First-principles data

When Pmn21 WTe2(001) on Pnma Sn2S3(001) is calculated with r²SCAN+rVV10 with HSE06 band edges (remark: this method failed a lab check: a barrier's change between two metals on one substrate), the electron barrier is 0.42 eV and the hole barrier is 0.81 eV.
When Ti on 4H-SiC (000-1) is calculated with r²SCAN with HSE06 band edges (remark: this method failed its lab check), the electron barrier is 0.65 eV and the hole barrier is 2.48 eV. Measurements on Ti on SiC (4H) find a Schottky barrier for electrons of 1.1 eV (film, n-type epitaxial drift layer) and a Schottky barrier for holes of 1.99 eV ((0001) face, laterally homogeneous, extrapolated to n=1, I/V).
We ran r²SCAN+rVV10 with HSE06 band edges on a R-3m Ti8C5 (0001)/Fm-3m BaS (100) stack (remark: this method failed a lab check: a barrier's change between two metals on one substrate) and found that its electron barrier is 0.02 eV and its hole barrier is 3.05 eV.
We ran r²SCAN with HSE06 band edges on HfIr3 on InP (001) (remark: this method failed its lab check) and found that its electron barrier is 0.47 eV and its hole barrier is 0.87 eV.
We ran r²SCAN with HSE06 band edges on Ti3SiC2 on c-BN (110) (remark: this method failed its lab check) and found that its electron barrier is 3.35 eV and its hole barrier is 2.43 eV.
We ran r²SCAN+rVV10 with HSE06 band edges on a Cmcm NiB (110)/I41/amd TiO2 (101) stack (remark: this method failed a lab check: a barrier's change between two metals on one substrate) and found that its electron barrier is 0.25 eV and its hole barrier is 3.34 eV.
When ZrW2 on c-BN(001) is calculated with r²SCAN with HSE06 band edges (remark: this method failed its lab check), the electron barrier is 3.33 eV and the hole barrier is 2.45 eV.
We ran r²SCAN+rVV10 with HSE06 band edges on a Pm-3m ScPd3 (100)/P4/nmm LaCuOSe (102) stack (remark: this method failed a lab check: a barrier's change between two metals on one substrate) and found that its electron barrier is 1.29 eV and its hole barrier is 1.33 eV.
When BaSi6 on Si(001), with segregated Hf is calculated with r²SCAN with HSE06 band edges (remark: this method failed its lab check), the electron barrier is 0.13 eV and the hole barrier is 0.98 eV.
We ran r²SCAN+rVV10 with HSE06 band edges on a Fm-3m Pd (111)/C2/c Y2MoO6 (110) stack (remark: this method failed a lab check: a barrier's change between two metals on one substrate) and found that its electron barrier is 1.32 eV and its hole barrier is 2.01 eV.
We ran r²SCAN+rVV10 with HSE06 band edges on a C2/m NbSb2 (20-1)/P63/mmc MoSe2 (0001) stack (remark: this method failed a lab check: a barrier's change between two metals on one substrate) and found that its electron barrier is 0.87 eV and its hole barrier is 0.53 eV.
We ran r²SCAN+rVV10 with HSE06 band edges on Fm-3m LaBi(100) on P21/c NdPO4(001) (remark: this method failed a lab check: a barrier's change between two metals on one substrate; 4f levels left out) and found that its electron barrier is 2.57 eV and its hole barrier is 4.95 eV.